DFT results

r²SCAN gives Li2CuO3 [C2/m] a largest atomic moment of 0.50 μB, a magnetisation of 0.00 T, a size of the spin polarisation at Fermi level of 0.0 % and a lead of parallel spins over the best other order of -10 meV per magnetic atom.
r²SCAN predicts that Cu₃MnS₄ (copper manganese sulfide) [P4̄3m] has a largest atomic moment of 2.29 μB, a magnetisation of 0.00 T and a lead of parallel spins over the best other order of -4 meV per magnetic atom.
r²SCAN+rVV10 predicts that CsMnFeSe₃ (cesium manganese iron selenide) [Ama2] has a largest atomic moment of 3.87 μB, a magnetisation of 0.00 T and a lead of parallel spins over the best other order of -359.5 meV per magnetic atom.
BEEF-vdW predicts that UPtAs (uranium platinum arsenide) [P6₃/mmc] (remark: the magnetic order is undecided) has a largest atomic moment of 2.56 μB, a magnetisation of 0.51 T, a size of the spin polarisation at Fermi level of 75 % and a lead of parallel spins over the best other order of 2 meV per magnetic atom.
r²SCAN+rVV10 predicts that ordered Rb₀.₅K₀.₅VH₃ [P6̄m2] has a largest atomic moment of 1.66 μB, a magnetisation of 0.00 T and a lead of parallel spins over the best other order of -339 meV per magnetic atom.
r²SCAN predicts that MgMnSi2 [Pnma] has a largest atomic moment of 1.92 μB, a magnetisation of 0.00 T, a size of the spin polarisation at Fermi level of 0.0 % and a lead of parallel spins over the best other order of -74 meV per magnetic atom.
PBE+U gives K₂MnPoO₆ [Fm3̄m] a largest atomic moment of 3.11 μB, a magnetisation of 0.00 T, a size of the spin polarisation at Fermi level of 0.0 % and a lead of parallel spins over the best other order of -5 meV per magnetic atom.
r²SCAN predicts that BaVS3 [P21/c] has a largest atomic moment of 1.72 μB, a magnetisation of 0.19 T, a size of the spin polarisation at Fermi level of 100 % and a lead of parallel spins over the best other order of 0.0 meV per magnetic atom.
r²SCAN+rVV10 gives Tl2GdO2Cl [P-3m1] a largest atomic moment of 6.87 μB, a magnetisation of 0.00 T and a lead of parallel spins over the best other order of -5 meV per magnetic atom.
r²SCAN+U gives Cr₅V₃O₁₆ (chromium vanadium oxide) [P1] a largest atomic moment of 2.30 μB, a magnetisation of 0.65 T, a size of the spin polarisation at Fermi level of 100 % and a lead of parallel spins over the best other order of 8 meV per magnetic atom.
GGA-PBE predicts that Sr₂Mn₂PdSb₄ (strontium manganese palladium antimonide) [P4mm] has a largest atomic moment of 3.68 μB, a magnetisation of 0.00 T, a size of the spin polarisation at Fermi level of 0.0 % and a lead of parallel spins over the best other order of -250 meV per magnetic atom.
r²SCAN gives Au2MnGa [I4/mmm] a largest atomic moment of 4.16 μB, a magnetisation of 0.00 T, a size of the spin polarisation at Fermi level of 0.0 % and a lead of parallel spins over the best other order of -9 meV per magnetic atom.